Computed values

## orthorhombic La₂Rh₃PdGa₄ (C222, No. 21), germanium replacing gallium (site 1 of 3), 1 of 12 replaced
DFT (PBEsol) results
density of states within about 0.4 eV of the Fermi level: 0.646 states/eV per atom

## rhombohedral ordered Cd₀.₈Hg₀.₂Se₀.₄Te₀.₆ (010) surface (R3m, No. 160), 6.7 Å thick layer
r2SCAN meta-GGA results
surface energy: 0.28 J/m2

## tetragonal LaRhPtAl₂ (P4/nmm, No. 129), neutral lanthanum vacancy, 30-atom cell, μi = μi(pure element)
r2SCAN meta-GGA results
formation energy: 4.27 eV

## orthorhombic In₃NP₂ (010) surface (Imm2, No. 44), 11.9 Å thick layer
HSE06 hybrid DFT results
electron affinity: 4.92 eV

## rhombohedral CaTiF₆ (R3̄, No. 148), tantalum replacing titanium, 1 of 4 replaced
r2SCAN meta-GGA results
remark: doubtful
net spin moment of the cell: 1 μB

## monoclinic Ca₂LaNbO₆ (Pc, No. 7), selenium replacing oxygen (site 6 of 6), 1 of 24 replaced
GW (G0W0@r²SCAN) results
computed widest gap near the Fermi level: 5.016 eV
computed gap between filled and empty levels: 5.016 eV

## Ca2RuIrO6 (C2/m)
DFT (PBEsol) results
remark: doubtful: two programs disagree under PBEsol
extinction coefficient at 193 nm: 1.307

## monoclinic CaHOAt (010) surface (C2/m, No. 12), 8.3 Å thick layer
HSE06 hybrid DFT results
surface energy: 0.25 J/m2

## CoAl2S4 (I41/amd), Ge substituting for Al, 1 in 8
DFT (PBEsol) results
remark: not the ground state
computed gap between filled and empty levels: 0.000 eV

## orthorhombic MnCo₂Ga₈ (110) surface (Cmmm, No. 65), 12.8 Å thick layer
DFT (PBEsol) results
work function: 4.49 eV

## monoclinic Bi₃SbSe₂Te₄ (Pm, No. 6)
BLYP+D3 results
remark: doubtful: it includes the strain energy of another functional's geometry
energy of mixing from Sb2SeTe2 and Bi2SeTe2 in the R-3m structure: 0.794 meV/atom

## triclinic CsRbCd₂OSe₂ (P1̄, No. 2)
SevenNet-0 (machine-learned potential) results
formation energy: -0.99 eV/atom